First-principles data

single oxygen vacancy with 2 extra H near the amorphous SiO2/amorphous InGaZnO4 heterointerface (model 2), in the amorphous InGaZnO4, 1.2 Å away from interface 1 by TASK (remark: one site in one model; a metastable level in HSE06; the glass itself may hold the carrier; the passivant doesn't stay bonded at the defect; includes a wider rearrangement of the stack; the same calculation in HSE06 missed its lab check) → transition level above valence band of amorphous InGaZnO4 (+3/+2) 0.45 eV
interstitial oxygen near the interface between amorphous Al2O3 and the underlying amorphous InGaZnO4, 5.0 Å deep in the a-Al2O3 layer measured from interface 2, with bonds to 2 Al and 1 O when charged 0, and to 3 Al when charged -2 by DFT-HSE06 (remark: one site in one model; this method missed its lab check) → transition level above valence band of amorphous InGaZnO4 (0/-2) 2.13 eV, transition level below conduction band of amorphous InGaZnO4 (0/-2) 0.49 eV, transition level above valence band of amorphous Al2O3 (0/-2) 1.83 eV, transition level below conduction band of amorphous Al2O3 (0/-2) 3.61 eV